With DFT (r2SCAN), we obtain for O on C's site near the interface of nitrided SiO2 on the polar faces of 4H-SiC (0.9 Å into 4H-SiC from interface 1, Si face (0001) of 4H-SiC against nitrided SiO2) (remark: one site in one model; the same calculation in HSE06 missed its lab check) a transition level above valence band of 4H-SiC (+2/+1) of 1.42 eV and a transition level above valence band of 4H-SiC (+1/0) of 1.70 eV.